First-principles data

Formula  Symmetry  Method  Result
Bi$_{3}$AuSe$_{2}$  P$\bar{3}$m1  r2SCAN+rVV10  shortest Bi–Au distance 2.85 angstrom; shortest Bi–Se distance 2.86 angstrom
LaAt$_{3}$  Cmcm  r2SCAN+rVV10  shortest La–At distance 3.29 angstrom